Simulation summary

SrTiTeO6 (P312) was studied in r2SCAN, where its strongest infrared line equals 433 cm-1, its strongest infrared line's intensity equals 2140 km/mol, its total infrared intensity equals 7796 km/mol and its highest polar longitudinal frequency equals 736 cm-1.
Within r2SCAN+U and HSE06, monoclinic O₉S₃V (#9) is found to have a strongest infrared line of 1166 cm-1, a strongest infrared line's intensity of 3127 km/mol, a total infrared intensity of 11849 km/mol and a highest polar longitudinal frequency of 1386 cm-1.
Bi2NbO5F (Pca21) was studied in r2SCAN, where its strongest infrared line equals 127 cm-1, its strongest infrared line's intensity equals 1998 km/mol, its total infrared intensity equals 13233 km/mol and its highest polar longitudinal frequency equals 900 cm-1.
monoclinic lithium hydrogen sulfate (#14) was studied in r2SCAN+rVV10 and r2SCAN, where its strongest infrared line equals 2962 cm-1, its strongest infrared line's intensity equals 2004 km/mol, its total infrared intensity equals 6274 km/mol and its highest polar longitudinal frequency equals 3068 cm-1.
Within r2SCAN+rVV10 and r2SCAN, tetragonal AgAlMg₂Te₄ (#121) is found to have a strongest infrared line of 257 cm-1, a strongest infrared line's intensity of 582 km/mol, a total infrared intensity of 1892 km/mol and a highest polar longitudinal frequency of 326 cm-1.
GeSiS3 (P21/c) was studied in r2SCAN+rVV10 and r2SCAN, where its strongest infrared line equals 457 cm-1, its strongest infrared line's intensity equals 496 km/mol, its total infrared intensity equals 2197 km/mol and its highest polar longitudinal frequency equals 626 cm-1.
clinoenstatite (magnesium metasilicate) (#14) was studied in r2SCAN, where its strongest infrared line equals 936 cm-1, its strongest infrared line's intensity equals 461 km/mol, its total infrared intensity equals 3402 km/mol and its highest polar longitudinal frequency equals 1155 cm-1.
C12H10Br2FeN2O6 (P21/c) was studied in r2SCAN+rVV10 and HSE06, where its strongest infrared line equals 3098 cm-1, its strongest infrared line's intensity equals 5964 km/mol, its total infrared intensity equals 19118 km/mol and its highest polar longitudinal frequency equals 3436 cm-1.
Within r2SCAN+rVV10 and r2SCAN, monoclinic As₃Cd₂Ge₂P (#5) is found to have a strongest infrared line of 361 cm-1, a strongest infrared line's intensity of 304 km/mol, a total infrared intensity of 1608 km/mol and a highest polar longitudinal frequency of 369 cm-1.
Within PBEsol+U, Rh2O3(II)-type iron(III) oxide is found to have a strongest infrared line of 292 cm-1, a strongest infrared line's intensity of 1351 km/mol, a total infrared intensity of 5851 km/mol and a highest polar longitudinal frequency of 611 cm-1.
triclinic NaO₅PTe (#2) was studied in r2SCAN, where its strongest infrared line equals 891 cm-1, its strongest infrared line's intensity equals 2090 km/mol, its total infrared intensity equals 7109 km/mol and its highest polar longitudinal frequency equals 1207 cm-1.
CuTa2F12 (P-1) was studied in r2SCAN+rVV10 and HSE06, where its strongest infrared line equals 573 cm-1, its strongest infrared line's intensity equals 857 km/mol, its total infrared intensity equals 4215 km/mol and its highest polar longitudinal frequency equals 746 cm-1.
Within r2SCAN, K2ZnSb(SH)S3 (P-1) is found to have a strongest infrared line of 305 cm-1, a strongest infrared line's intensity of 412 km/mol, a total infrared intensity of 1862 km/mol and a highest polar longitudinal frequency of 2651 cm-1.
trigonal BaF₆MnSn (#143) was studied in r2SCAN+U and HSE06, where its strongest infrared line equals 81 cm-1, its strongest infrared line's intensity equals 729 km/mol, its total infrared intensity equals 2493 km/mol and its highest polar longitudinal frequency equals 443 cm-1.
Within r2SCAN+U and HSE06, rhombohedral F₆MoZn (#148) is found to have a strongest infrared line of 518 cm-1, a strongest infrared line's intensity of 1315 km/mol, a total infrared intensity of 2771 km/mol and a highest polar longitudinal frequency of 671 cm-1.
monoclinic BaO₄Sb₂ (#12) was studied in r2SCAN+rVV10 and r2SCAN, where its strongest infrared line equals 136 cm-1, its strongest infrared line's intensity equals 2649 km/mol, its total infrared intensity equals 5094 km/mol and its highest polar longitudinal frequency equals 740 cm-1.
triclinic ferrous pyrophosphate (#2) was studied in PBEsol+U, where its strongest infrared line equals 1046 cm-1, its strongest infrared line's intensity equals 2238 km/mol, its total infrared intensity equals 9119 km/mol and its highest polar longitudinal frequency equals 1185 cm-1.
TmOI (P4/nmm) was studied in r2SCAN+rVV10 and r2SCAN, where its strongest infrared line equals 381 cm-1, its strongest infrared line's intensity equals 1174 km/mol, its total infrared intensity equals 1599 km/mol and its highest polar longitudinal frequency equals 575 cm-1.
rhombohedral Al₄As₄SeZn (#160) was studied in r2SCAN, where its strongest infrared line equals 361 cm-1, its strongest infrared line's intensity equals 1893 km/mol, its total infrared intensity equals 3177 km/mol and its highest polar longitudinal frequency equals 397 cm-1.
tavorite-type lithium iron fluorosulfate was studied in r2SCAN+U and HSE06, where its strongest infrared line equals 1158 cm-1, its strongest infrared line's intensity equals 928 km/mol, its total infrared intensity equals 4236 km/mol and its highest polar longitudinal frequency equals 1252 cm-1.
monoclinic C₈H₄O₄Sn (#5) was studied in r2SCAN+rVV10 and r2SCAN, where its strongest infrared line equals 1572 cm-1, its strongest infrared line's intensity equals 1343 km/mol, its total infrared intensity equals 5230 km/mol and its highest polar longitudinal frequency equals 3208 cm-1.
Within r2SCAN, orthorhombic calcium sulfosilicate (#62) is found to have a strongest infrared line of 912 cm-1, a strongest infrared line's intensity of 1499 km/mol, a total infrared intensity of 12289 km/mol and a highest polar longitudinal frequency of 1188 cm-1.
tetragonal BeCdTe₂ (#115) was studied in r2SCAN+rVV10 and r2SCAN, where its strongest infrared line equals 375 cm-1, its strongest infrared line's intensity equals 831 km/mol, its total infrared intensity equals 1212 km/mol and its highest polar longitudinal frequency equals 459 cm-1.
monoclinic Nb₂Se₉ (#15) was studied in r2SCAN+rVV10 and r2SCAN, where its strongest infrared line equals 73 cm-1, its strongest infrared line's intensity equals 122 km/mol, its total infrared intensity equals 511 km/mol and its highest polar longitudinal frequency equals 325 cm-1.